Calculated properties

* SrCaGe (strontium calcium germanide) (Pnma): r2SCAN net magnetic moment 0.0 μB per atom